Calculated properties

crystal  symmetry  theory  result
LaIr2O6  P-31m  DFT (r2SCAN)  formation energy per atom -1.66 eV atom⁻¹
(21-3) Pt6Si5 surface  P2_1/m  DFT (r2SCAN)  WF 5.10 eV